| compound | space group | case | functional | remark | result | measured |
|---|---|---|---|---|---|---|
| (110)-oriented SiTe₂ surface | No. 122 | - | r²SCAN+rVV10 | - | surface energy 0.54 J/m2 | - |
| Zr₂As | No. 58 | no spin | r²SCAN+rVV10 | - | density 7.01 g/cm³; cohesive energy 6.08 eV/atom; states at Fermi level 0.558 per eV per atom | - |
| Al₆CON₄ | No. 4 | - | HSE | - | calculated least direct gap 4.91 eV | - |
| CdSe3I2 | P-1 | - | a learned potential, on a structure that the potential relaxed and DFT didn't | - | volume by a learned potential, on a structure that it relaxed and DFT didn't 32.82 Å³ per atom; formation energy by a learned potential, on a structure that it relaxed and DFT didn't -0.299 eV per atom; energy above rivals by a learned potential, on a structure that it relaxed and DFT didn't 55 meV per atom | - |
| (110)-oriented half-Heusler ZrRuSb surface | - | - | r²SCAN | - | surface energy 1.45 J/m2 | - |
| Zr5Pd6Sn9 | P2221 | - | r²SCAN | - | volume 22.0 Å³/atom | - |
| Ba₂TiO₄ | No. 139 | - | r²SCAN+rVV10 | - | energy of formation -3.36 eV/atom | Ba2TiO4 (P21/c): formation enthalpy = -2243 kJ/mol (298 K) |
| CsBO₂ | No. 92 | - | r²SCAN+rVV10 | with most of the surface rearranged | elongation of the equilibrium shape 1; mean surface energy of the equilibrium shape 0.42 J/m² | - |
| (111̄)-oriented pseudowollastonite-type SrSiO₃ surface | - | - | r²SCAN | - | surface energy 0.84 J/m2 | - |
| Nb4O5 | I4/m | - | GGA-PBEsol | - | energy of formation -2.04 eV/atom | - |
| CaNi₂Al₃ | No. 191 | - | r²SCAN | - | shear modulus 63 GPa; Young's modulus 156 GPa | - |
| Ac₄Be₃O₉ | No. 199 | - | r²SCAN | - | shear modulus 29 GPa; Young's modulus 79 GPa | - |